Simulation summary

Formula & Symmetry & Case & Theory & Remark & Result & expt. \\
\hline
C54 TiSi2 & - & +0.75% [010] uniaxial strain & DFT (PBEsol) & - & electron-phonon coupling constant λ 0.278; electrons' mean free path at 300 K 12.07 nm & - \\
face-centered cubic Ir & - & - & DFT (PBEsol) & doubtful & electron-phonon coupling constant λ 0.396 & electron–phonon coupling constant = 0.35 (fcc) \\
Na & Fm-3m & - & r2SCAN meta-GGA & - & electron-phonon coupling constant λ 0.149; electrons' mean free path at 300 K 50.76 nm & Na (Im-3m): electron–phonon coupling constant = 0.16 (recommended thermodynamic lambda) \\
B2 YMg & Pm-3m & - & DFT (PBEsol) & - & electron-phonon coupling constant λ 0.515; electrons' mean free path at 300 K 2.673 nm & - \\
B2 ScRu & Pm-3m & - & DFT (PBEsol) & - & electron-phonon coupling constant λ 0.425; electrons' mean free path at 300 K 9.414 nm & - \\
TiNi2Al & Fm-3m & - & DFT (PBEsol) & - & electron-phonon coupling constant λ 0.649; electrons' mean free path at 300 K 2.389 nm & - \\
AuCd-type MoPt & - & (010) in-plane biaxial strain of +2.25% & DFT (PBEsol) & - & electron-phonon coupling constant λ 0.563; electrons' mean free path at 300 K 5.255 nm & - \\
TiRu & Pm-3m & keeping the ZrRu lattice & r2SCAN meta-GGA & - & electron-phonon coupling constant λ 0.160; electrons' mean free path at 300 K 23.16 nm & - \\